Computed values

Within r2SCAN meta-GGA, tetragonal MnW2Ti (P4/nmm) (+1.2% (001) biaxial strain) is found to have an ε_⊥ (normal to the (001) plane) of -0.902 %.
Within r2SCAN meta-GGA, tetragonal AgPd3Sc2 (P4mm) (-1% (001) biaxial strain) is found to have an ε_⊥ (normal to the (001) plane) of 1.143 %.
Within r2SCAN meta-GGA, Pt6AgAu (P4/mmm) (+3% biaxial strain in the (001) plane) is found to have an ε_⊥ (normal to the (001) plane) of -4.189 %.
Within GGA-PBEsol, tetragonal Co4FeCr3 (I4/mmm) (+1.5% (001) biaxial strain) (remark: doubtful) is found to have an ε_⊥ (normal to the (001) plane) of -1.315 %.
tetragonal Pt6CrV (P4/mmm) (-1.5% (001) biaxial strain) was studied in r2SCAN meta-GGA, where its ε_⊥ (normal to the (001) plane) equals 1.529 %.
Within r2SCAN meta-GGA, WRu3CoSi5 (P4mm) (+1.2% biaxial strain in the (001) plane) is found to have an ε_⊥ (normal to the (001) plane) of -0.910 %.
Be2Cd3SSe4 (I-4m2) (+3% biaxial strain in the (001) plane) was studied in HSE06 hybrid DFT, where its ε_⊥ (normal to the (001) plane) equals -3.235 %.
Within GGA-PBEsol, MnCuZn6 (P4/mmm) (+2% biaxial strain in the (001) plane) is found to have an ε_⊥ (normal to the (001) plane) of -2.902 %.